Calculated properties

1. α-cristobalite SiO2(101) with 4.9 single silanols per nm², reaction O-AlMeCl* + OH → O-AlCl(OH)* + Me (ligand's substitution by a radical; following O-H* + AlMe2Cl → O-AlMeCl* + CH4; the grafted Al is bonded to one O and one OH of the surface), 1.63 nm² cell: rev-vdW-DF2//r²SCAN+rVV10 (remark: not checked against measurements; the surface has already gained unpaired spins) E_ads before reaction (negative = bound) -1.66 eV
2. clean Cu(111), N atom (bonded to H, C and Si) of intact adsorbed SiH2(NHtBu)2, coverage 0.67 per nm²: r²SCAN on r²SCAN+rVV10 geometries ground-state Bader charge of N -1.58 e, net Bader charge of the core-ionized nitrogen atom, core-hole charge included -1.39 e, change in adsorbate Bader electron population from the ground state to the core-hole state (overestimates electron transfer) 0.56
3. elementary step CH₃CH(CH₃)N* → CH₃CH(CH₂)N* + H* at the Co/Si-terminated (110) surface of CoSi₂: harmonic transition-state theory on RPBE//rev-vdW-DF2 log10 k_fwd (s⁻¹) at 200 °C -0.4, log10 k_fwd (s⁻¹) at 300 °C 1.8, log10 k_fwd (s⁻¹) at 400 °C 3.4, base-10 logarithm of the per-site reverse rate constant in s⁻¹ at 300 °C and unit coverages 7.9
4. NbN (P-6m2), Cd migration by the vacancy mechanism, on Nb's site, paired with a vacancy of Nb: RPBE on r²SCAN geometries (remark: not checked against measurements; activation energies built on it missed their lab check) migration energy in the (001) plane 2.99 eV, upper bound on the barrier to 3D long-range migration, E_m 3.40 eV, maximum saddle-point energy of the dopant-moving jumps, with the lowest dopant–vacancy pair as zero 1.26 eV
5. Si, indium at a substitutional site neighboring selenium at a substitutional site, charge 0, spin 1/2, about C3v symmetry, nucleus: Si with 4 Si at 2.35 to 2.36 Å, 5.82 Å from the atom with the most spin, mean of 3 alike: PBEsol on HSE06 geometries (remark: probably depends on the cell's size; the isotropic part lacks core polarization) A_iso(²⁹Si) -19.0 MHz, anisotropic ²⁹Si hyperfine constant b (A∥ = a + 2b) -0.28 MHz
6. GaAs (F-43m), interstitial Be at the As core of the 30° Shockley partial, Burgers vector 1/6⟨112⟩, line along ⟨110⟩, glide plane (111), core structure: glide set, with its core atoms paired along the line, one defect per 16.0 Å of line: r2SCAN d_min(Be–X) in bulk, X = any neighboring atom, charge state +2 2.41 Å, q_Löwdin(Be), bulk, defect charge +2 1.48 e
7. gaseous HfH, name: hafnium monohydride: binary-encounter-Bethe (BEB) theory on G0W0 levels//ωB97X-D3(BJ) (remark: not checked against measurements) 50 eV total electron ionisation (EI) cross-section 7.85 Å², 70 eV total electron ionisation (EI) cross-section 7.44 Å², 100 eV total electron ionisation (EI) cross-section 6.68 Å², 200 eV total electron ionisation (EI) cross-section 4.81 Å², 500 eV total electron ionisation (EI) cross-section 2.65 Å², 1000 eV total electron ionisation (EI) cross-section 1.57 Å²
8. Ga in place of one Si atom 2.6 Å below the Si/Ti-terminated Ti5Si3(0001) surface: r²SCAN+rVV10 on rescaled rev-vdW-DF2 geometries (remark: the same calculation in rev-vdW-DF2 missed its lab check on pure metals; the slab may have a lower magnetic state) reaction energy of Ga-for-Si substitution by GaH₃ gas, with 3/2 H₂(g) and solid Si as by-products -0.79 eV, segregation energy E_seg with respect to the same type of site at a depth of 5.1 Å (negative if this site is favoured) -0.04 eV
9. C adatom on Au(111): r²SCAN+rVV10 distance to the closest Au atom at the transition state for the easiest surface hop 1.94 Å, saddle-point height over the outermost atom of the clean surface, lowest-energy hopping path 0.86 Å, atoms-in-molecules (AIM) charge at the saddle point of the minimum-barrier hop -0.33 e, magnitude of the adatom's Hirshfeld spin moment at the transition state of the lowest-barrier hop 0.00 μB
10. Nb3Al (Pm-3n), free-standing 1.76 nm thick (100) film, 13 atomic layers, both faces Al/Nb-terminated: r2SCAN (remark: this method missed its lab check on elements' work functions; magnetic here, unlike the bulk, perhaps spuriously) WF 4.18 eV
11. isolated slab with 6 metal-atom layers built from bulk ferroelectric Pca21 HfO₂ in the (010) orientation, polar axis c, 2×1 cell, bare, doped with 1 Ti for Hf per 53 Å² cell, dopants in the outermost cation layer at the face with the higher vacuum level before doping: one-shot HSE06 on r²SCAN+rVV10 orbitals and geometries (remark: the same calculation in r2SCAN+rVV10 missed its lab check) energy change on moving Ti from the slab centre to this site (negative if favourable) -0.727 eV per Ti
12. Si2N2O, recoiling N atom, sinoite structure, axes c < b < a, bonded to 3 Si, 200-atom cell at 0 K, kicked along [-0.17 1 -0.64], 54° from pointing at a bonded neighbour, on a line that passes 1.4 Å from the Si atom 1.0 Å ahead, one trajectory after a recoil of 17.2 eV: r²SCAN molecular dynamics PKA displacement at t = 2.92 fs 0.44 Å, PKA displacement at t = 3.66 fs 0.54 Å, PKA displacement at t = 5.18 fs 0.73 Å, PKA displacement at t = 7.68 fs 1.02 Å, PKA displacement at t = 11.63 fs 1.38 Å, PKA displacement at t = 18.15 fs 1.79 Å
13. β-Si₃N₄ (0001) surface without adsorbates, surface Si atom (bonded to 3 N, and to Cl of the adsorbate; 0.3 Å below the adsorbate-free surface's top heavy atom; one of 2 alike) beside intact adsorbed SiHCl3, coverage 0.67 per nm²: r²SCAN+rVV10 (remark: the surface is metastable, as it has a lower form; at best metastable, as a reacted form is lower) length of the shortest silicon–nitrogen bond 1.61 Å, distance from Si to its farthest bonded N neighbor 1.77 Å, Si–Cl bond length to the adsorbate 2.24 Å
14. extra cesium atom in porous organosilicate glass (SiCOH) with a 2:3 methyl-to-Si ratio, charge +1, Fermi level at mid-gap, mean over cells' lowest sites: PBEsol on r²SCAN geometries (remark: not checked against measurements; the glass is a bond-switching model) E_sol (ref. bulk Cs) -1.82 eV, insertion energy relative to an isolated Cs atom -2.59 eV
15. Rh(acac)3 adsorbed on Rh(211) precovered with 4.5 Si per nm², 1.78 nm² cell, acac: acetylacetonate: r²SCAN+rVV10//rev-vdW-DF2 (remark: the same calculation in rev-vdW-DF2 missed its lab check on clean surfaces; the slab's lower magnetic state isn't used) adsorbate binding energy (negative = attractive) -3.74 eV, adsorption energy penalty vs. the clean surface (positive = weaker binding) -0.25 eV
16. GaP (F4̄3m), recoiling P atom, bonded to 4 Ga, 144-atom cell at 0 K, kicked along [-0.08 -1 -0.75], 33° from pointing at a bonded neighbour, on a line that passes 0.6 Å from the P atom 3.8 Å ahead: r²SCAN molecular dynamics (remark: not checked against measurements; from the kinematics of one head-on collision with a free atom) E_min of Xe ions to transfer E_d (any surviving defect) 31.9 eV, knock-on threshold E_th (incident electron energy, any stable defect) 227 keV